formula; space group; method; result
Ta₄CTe₅; C2/m; r2SCAN; "unscreened Drude plasma energy 2.11 eV; lowest principal unscreened plasma frequency 1.60 eV; lowest plasmon excitation energy 19.21 eV; solar absorptance at zero transmittance 56 %; daylight transmission at 10 nm thickness 34 %; width of the hyperbolic region 0.00 eV"
Co₂Ir; Immm; r2SCAN; "unscreened Drude plasma energy 6.48 eV; lowest principal unscreened plasma frequency 6.05 eV; lowest plasmon excitation energy 20.40 eV; plasmonic figure of merit −ε′/ε″ at 633 nm 0.30; solar absorptance at zero transmittance 31 %; daylight transmission at 10 nm thickness 16 %"
Ni2Cu3Zn3; Pmmm; r2SCAN; "unscreened Drude plasma energy 6.17 eV; lowest principal unscreened plasma frequency 5.05 eV; lowest plasmon excitation energy 11.10 eV; plasmonic figure of merit −ε′/ε″ at 633 nm 0.26; solar absorptance at zero transmittance 32 %; daylight transmission at 10 nm thickness 23 %"
SrPdAu₄; F4̄3m; r2SCAN; "unscreened Drude plasma energy 4.49 eV; lowest plasmon excitation energy 23.02 eV; threshold photon energy ħω_ib for interband absorption 0.61 eV; plasmonic figure of merit −ε′/ε″ at 633 nm 0.79; solar absorptance at zero transmittance 36 %; daylight transmission at 10 nm thickness 36 %"